{"formula": "Sn3Ta2O6", "sg": "P63/mcm", "xc": "r2SCAN+rVV10", "633 nm reflectivity contrast between light polarizations [points]": 71}
{"formula": "In2GaO4", "sg": "Fd-3m", "xc": "r²SCAN", "633 nm reflectivity contrast between light polarizations [points]": 0, "mean imaginary relative permittivity ε″ due to interband transitions in the 800–2500 nm range": 1.3, "volume-normalized absorption cross-section of a small spherical particle in water, averaged over λ = 700–1350 nm [μm² per μm³]": 38.7, "volume-normalized absorption cross-section of a small spherical particle in water, averaged over λ = 400–700 nm [μm² per μm³]": 13.8}
{"formula": "In2Ga3O7", "sg": "P63/mmc", "xc": "r²SCAN", "633 nm reflectivity contrast between light polarizations [points]": 9, "mean imaginary relative permittivity ε″ due to interband transitions in the 800–2500 nm range": 4.3, "volume-normalized absorption cross-section of a small spherical particle in water, averaged over λ = 700–1350 nm [μm² per μm³]": 39.7, "volume-normalized absorption cross-section of a small spherical particle in water, averaged over λ = 400–700 nm [μm² per μm³]": 1.8}
{"formula": "Na2Nd2TbTe2Se3", "sg": "R3m", "case": "wavelength: 633, thickness: 10", "xc": "r²SCAN", "633 nm reflectivity contrast between light polarizations [points]": 26}
{"formula": "CaYC4", "sg": "I41/amd", "xc": "r²SCAN", "633 nm reflectivity contrast between light polarizations [points]": 8, "mean imaginary relative permittivity ε″ due to interband transitions in the 800–2500 nm range": 15.4, "volume-normalized absorption cross-section of a small spherical particle in water, averaged over λ = 700–1350 nm [μm² per μm³]": 34.1, "volume-normalized absorption cross-section of a small spherical particle in water, averaged over λ = 400–700 nm [μm² per μm³]": 25.4}
{"formula": "K2Li2Ba4Ag4Po3Te9", "sg": "Pmm2", "case": "wavelength: 633, thickness: 10", "xc": "r2SCAN+rVV10", "633 nm reflectivity contrast between light polarizations [points]": 41, "CIELAB a* − b*": 38}
{"formula": "Cu3MgS8", "sg": "R-3", "xc": "r²SCAN", "633 nm reflectivity contrast between light polarizations [points]": 3, "mean imaginary relative permittivity ε″ due to interband transitions in the 800–2500 nm range": 11.6, "volume-normalized absorption cross-section of a small spherical particle in water, averaged over λ = 700–1350 nm [μm² per μm³]": 25.0, "volume-normalized absorption cross-section of a small spherical particle in water, averaged over λ = 400–700 nm [μm² per μm³]": 7.7}
{"formula": "CuS2", "sg": "Pnnm", "xc": "r²SCAN", "633 nm reflectivity contrast between light polarizations [points]": 36}
{"formula": "Ba2Th3N4", "sg": "P-3m1", "xc": "r²SCAN", "633 nm reflectivity contrast between light polarizations [points]": 17, "CIELAB a* − b*": 13}
{"formula": "TaSe2", "sg": "P-6m2", "xc": "r²SCAN", "633 nm reflectivity contrast between light polarizations [points]": 2}
{"formula": "In4S5", "sg": "I4/m", "case": "wavelength: 633, thickness: 10", "xc": "r²SCAN", "633 nm reflectivity contrast between light polarizations [points]": 12, "CIELAB a* − b*": 21}
{"formula": "LiMgGa10O16", "sg": "C2221", "case": "wavelength: 633, thickness: 10", "xc": "GGA-PBEsol", "633 nm reflectivity contrast between light polarizations [points]": 0, "volume-normalized absorption cross-section of a small spherical particle in water, averaged over λ = 400–700 nm [μm² per μm³]": 0.9, "volume-normalized absorption cross-section of a small spherical particle in water, averaged over λ = 700–1350 nm [μm² per μm³]": 19.1, "mean imaginary relative permittivity ε″ due to interband transitions in the 800–2500 nm range": 0.2}
{"formula": "Ca3LaO4", "sg": "Pm-3m", "xc": "r²SCAN", "633 nm reflectivity contrast between light polarizations [points]": 0, "mean imaginary relative permittivity ε″ due to interband transitions in the 800–2500 nm range": 1.4, "volume-normalized absorption cross-section of a small spherical particle in water, averaged over λ = 700–1350 nm [μm² per μm³]": 51.0, "volume-normalized absorption cross-section of a small spherical particle in water, averaged over λ = 400–700 nm [μm² per μm³]": 6.5}
{"formula": "Sc3As2S", "sg": "Immm", "xc": "r2SCAN+rVV10", "633 nm reflectivity contrast between light polarizations [points]": 1}
{"formula": "Li16Cu32GaGe3Si12", "sg": "Fmmm", "xc": "r²SCAN", "633 nm reflectivity contrast between light polarizations [points]": 1, "CIELAB a* − b*": 60}
{"formula": "LiZn5N4", "sg": "P-42m", "case": "wavelength: 633, thickness: 10", "xc": "r²SCAN", "633 nm reflectivity contrast between light polarizations [points]": 2}
{"formula": "Ga3GeO6", "sg": "Ia-3", "xc": "r²SCAN", "633 nm reflectivity contrast between light polarizations [points]": 0, "mean imaginary relative permittivity ε″ due to interband transitions in the 800–2500 nm range": 0.5, "volume-normalized absorption cross-section of a small spherical particle in water, averaged over λ = 700–1350 nm [μm² per μm³]": 3.8, "volume-normalized absorption cross-section of a small spherical particle in water, averaged over λ = 400–700 nm [μm² per μm³]": 13.2}
{"formula": "Mg4Pd3CuGeSb3", "sg": "R3m", "xc": "r2SCAN+rVV10", "633 nm reflectivity contrast between light polarizations [points]": 6, "CIELAB a* − b*": 61}
{"formula": "Li15Mg9Pd11AgSn12", "sg": "P3m1", "case": "wavelength: 633, thickness: 10", "xc": "GGA-PBEsol", "633 nm reflectivity contrast between light polarizations [points]": 1, "CIELAB a* − b*": 30}
{"formula": "BaAgO2", "sg": "P4/mmm", "xc": "r²SCAN", "633 nm reflectivity contrast between light polarizations [points]": 44, "CIELAB a* − b*": -7.0}
{"formula": "K2Cu3Se3", "sg": "Cmc21", "xc": "r2SCAN+rVV10", "633 nm reflectivity contrast between light polarizations [points]": 11}
{"formula": "TeSe", "sg": "P4/nmm", "case": "wavelength: 633, thickness: 10", "xc": "r²SCAN", "633 nm reflectivity contrast between light polarizations [points]": 33}
{"formula": "Li3BC2", "sg": "Cm", "xc": "r²SCAN", "633 nm reflectivity contrast between light polarizations [points]": 81}
{"formula": "Ba6Bi7O21", "sg": "R-3", "xc": "r²SCAN", "633 nm reflectivity contrast between light polarizations [points]": 1, "mean imaginary relative permittivity ε″ due to interband transitions in the 800–2500 nm range": 2.7, "volume-normalized absorption cross-section of a small spherical particle in water, averaged over λ = 700–1350 nm [μm² per μm³]": 37.3, "volume-normalized absorption cross-section of a small spherical particle in water, averaged over λ = 400–700 nm [μm² per μm³]": 8.5}